Computed values

Crystal	Case	Method	Remark	Result
a-SiO₂ (4.1 OH/nm²)	reaction O-[C5H13O2Si]* + Hf(NEtMe)4 → O-Hf(NEtMe)3* + [C5H13O2Si]NEtMe (Hf(NEtMe)4 = tetrakis(ethylmethylamido)hafnium) at a full inhibitor layer of trimethoxy(propyl)silane (bound by Si(nPr)(OMe)3 + H* → SiC5H13O2* + CH4O; 2.8 per nm²), less one molecule per cell,, 1.45 nm² cell, gas at 10 Pa	transition-state theory on optB88-vdW//r2SCAN+rVV10	not checked against measurements; crowded by its periodic images; one patch of a glass that a learned potential made; the slab has a lower form; with estimated vibrations	log k (base 10, k in s⁻¹) for the surface reaction from the adsorbed state at 250 °C -15.2
H interstitial in low-density amorphous InGaZnO₄ (4.75 g/cm³)	168-atom sample no. 7	HSE06 (relaxed in HSE06) + transition-state theory with r2SCAN prefactors	a learned potential made the glass; the activation energy is too high, to judge by measurements	log₁₀(D / cm² s⁻¹) at 100 °C for E_F = E_CBM, including trapping at q = -1 -22.5; log₁₀(D / cm² s⁻¹) at 200 °C for E_F = E_CBM, including trapping at q = -1 -18.0; log₁₀(D / cm² s⁻¹) at 300 °C for E_F = E_CBM, including trapping at q = -1 -15.0; log₁₀(D / cm² s⁻¹) at 400 °C for E_F = E_CBM, including trapping at q = -1 -13.0
a-HfO₂ (6.7 OH/nm²)	reaction [C2H3O2]* + HfCp(NMe2)3 → NMe2* + [C2H3O2]Hf(C5H5)(NMe2)2* (HfCp(NMe2)3 = (cyclopentadienyl)tris(dimethylamido)hafnium) at a full inhibitor layer of acetic acid (bound by AcOH + OH* → C2H3O2* + H2O; 6.7 per nm²), less one molecule per cell,, 1.19 nm² cell, gas at 10 Pa	transition-state theory on ωB97M-V//r2SCAN+rVV10	not checked against measurements; one patch of a glass that a learned potential made; the product can fall back, so it assumes a further step that takes 1 s; with estimated vibrations	log10 of the net turnover frequency in s⁻¹ at 150 °C, neglecting competing reactions -30.0; log10 of the net turnover frequency in s⁻¹ at 250 °C, neglecting competing reactions -28.1; log10 of the net turnover frequency in s⁻¹ at 350 °C, neglecting competing reactions -26.9
reaction Mo(cyclo[CCHCHCHCHCH])* → Mo* + cyclo[CCHCHCHCHCH]* on Mo(321) precovered with 7.2 C per nm²	1.11 nm² cell	r2SCAN+rVV10//rev-vdW-DF2	this method puts whole depositions too far uphill; the surface itself rearranges; the layer rearranges into a higher form than its reference, and a lower one may exist	energy of reaction with all species adsorbed separately -0.29 eV
reaction AlH(acac)* → Al(acac)* + H* on Ru(0001)	acac: acetylacetonate	r2SCAN+rVV10//rev-vdW-DF2	the same calculation in rev-vdW-DF2 missed its lab check	energy barrier for the surface reaction from the adsorbed initial state 0.10 eV